First-principles data

Li4Ra3Bi4 (space group Immm, No. 71), V_Ra^0 center, radium-rich environment
functional: r2SCAN+rVV10
formation energy E_f: 3.45 eV

LaMnSb2 (space group P4/nmm, No. 129), V_Mn^0 center, manganese-rich environment
functional: r²SCAN
formation energy E_f: 0.40 eV

CoPt2Cu (space group P4/mmm), neutral Co vacancy, Co-rich
functional: r²SCAN
formation energy E_f: 1.15 eV

Mg7MnO8 (space group Fm-3m, No. 225), V_Mn^0 center, manganese-rich environment
functional: r2SCAN+U
formation energy E_f: 2.97 eV

Nb13Co11Ge12 (space group Pm, No. 6), V_Nb^0 center, niobium-rich environment
functional: r²SCAN
formation energy E_f: -0.18 eV

BiInTe2 (space group R-3m, No. 166), V_In^0 center, indium-rich environment
functional: r2SCAN+rVV10
formation energy E_f: 0.28 eV

LuVO3 (space group Pnma, No. 62), v_Lu^0 center, lutetium-rich environment
functional: r²SCAN
formation energy E_f: 5.74 eV

Ag2Sb2O7 (space group Fd-3m, No. 227), V_O^0 center, oxygen-rich environment
functional: r²SCAN
formation energy E_f: 0.04 eV